Simulation summary

- TaW2MoSe8 (P-6m2, #187): rVV10 electronic density of states near the Fermi level (within about 0.4 eV) 0.236 states/eV per atom